compound; case; theory; d_Pt-N (mean, added atom–substrate bonds) [Å]; d_Si-N (mean, added atom–substrate bonds) [Å]
MnP-type PtSi(010) carrying a lone N adsorbate in every surface cell; slab cell with in-plane area A = 134 Å^2; DFT-r2SCAN; 2.41; 1.73